Calculated properties

Task: estimate the PET-MAD-S 1.6 (machine-learned potential) result for Hg2Zn2Se3Te [Cm, monoclinic] (+2.4% (001) biaxial strain).
Answer: lowest Γ-point phonon frequency excluding acoustic modes (imaginary reported as negative) 21.12 cm⁻¹

Q: What does N12 give for Ag7Sn [Fm-3m, cubic] (+1.5% (111) biaxial strain)?
A: The lowest Γ-point phonon frequency excluding acoustic modes (imaginary reported as negative) is 62.82 cm⁻¹.

Q: What does DFT (PBEsol) give for InB3P3Sb [P3m1]?
A: The lowest Γ-point phonon frequency excluding acoustic modes (imaginary reported as negative) is 54.99 cm⁻¹.

Q: What does r2SCAN meta-GGA give for B20 PdAl (+0.75% [110]/[001] shear strain)?
A: The lowest Γ-point phonon frequency excluding acoustic modes (imaginary reported as negative) is 131.5 cm⁻¹.

Task: estimate the MACE-MPA-0 (machine-learned potential) result for Nb4B2SnSe [P-6m2, hexagonal].
Answer: lowest Γ-point phonon frequency excluding acoustic modes (imaginary reported as negative) 68.10 cm⁻¹

Q: What does MACE-MPA-0 (machine-learned potential) give for Pb3HfTi2O9 [P4mm, tetragonal]?
A: The lowest Γ-point phonon frequency excluding acoustic modes (imaginary reported as negative) is 13.89 cm⁻¹.

Q: What does r2SCAN meta-GGA give for BaTiO3 [Amm2]?
A: The lowest Γ-point phonon frequency excluding acoustic modes (imaginary reported as negative) is -73.77 cm⁻¹, the orientationally averaged electronic relative permittivity εr,∞ is 5.295 and the long-wavelength index of refraction (isotropic average) is 2.301.
In experiments on it, the refractive index is 2.395 (orthorhombic, at 589 nm, least principal value). In experiments on BaTiO3 (P4mm), the electronic permittivity is 5.8 (from n squared).

Task: estimate the r2SCAN meta-GGA result for LuSc3N4 [P-43m, cubic].
Answer: lowest Γ-point phonon frequency excluding acoustic modes (imaginary reported as negative) 179.8 cm⁻¹, lattice thermal conductivity at 300 K, averaged over x, y and z 37.58 W/(m·K) and mean phonon thermal conductivity κph at 300 K, excluding phonon-isotope scattering 37.60 W/(m·K)

Q: What does MACE-MPA-0 (machine-learned potential) give for Ti3NiPd2Ge3 [Amm2, orthorhombic] ([100] axis strained uniaxially by +1.5%)?
A: The lowest Γ-point phonon frequency excluding acoustic modes (imaginary reported as negative) is 85.51 cm⁻¹.

Task: estimate the DFT (PBEsol) result for WMnFeAl [F-43m, cubic] (-1% (001) biaxial strain).
Answer: lowest Γ-point phonon frequency excluding acoustic modes (imaginary reported as negative) 189.4 cm⁻¹

Task: estimate the DFT (PBEsol) result for ordered GaP0.75Sb0.25 [Amm2, orthorhombic].
Answer: lowest Γ-point phonon frequency excluding acoustic modes (imaginary reported as negative) 44.28 cm⁻¹

Task: estimate the DFT (PBEsol) result for Hg5Zn2Te7 [I-4m2, tetragonal].
Answer: lowest Γ-point phonon frequency excluding acoustic modes (imaginary reported as negative) 18.31 cm⁻¹, lattice thermal conductivity at 300 K, averaged over x, y and z 1.630 W/(m·K), basal-plane (⊥ c) lattice thermal conductivity at T = 300 K 1.850 W/(m·K) and mean phonon thermal conductivity κph at 300 K, excluding phonon-isotope scattering 1.639 W/(m·K)

Q: What does DFT (PBEsol) give for ordered GeS0.5Te0.5 [Cm, monoclinic] (+1.5% (100) biaxial strain)?
A: The lowest Γ-point phonon frequency excluding acoustic modes (imaginary reported as negative) is 21.92 cm⁻¹.

Task: estimate the MACE-MPA-0 (machine-learned potential) result for YbIn2Sb2 [P-3m1, trigonal].
Answer: lowest Γ-point phonon frequency excluding acoustic modes (imaginary reported as negative) 27.07 cm⁻¹

Q: What does MACE-MPA-0 (machine-learned potential) give for RbKAuAs [P21/m, monoclinic]?
A: The lowest Γ-point phonon frequency excluding acoustic modes (imaginary reported as negative) is 35.80 cm⁻¹.

Task: estimate the PET-OMat-S (machine-learned potential) result for NiCo2Pd [P4mm, tetragonal].
Answer: lowest Γ-point phonon frequency excluding acoustic modes (imaginary reported as negative) 119.2 cm⁻¹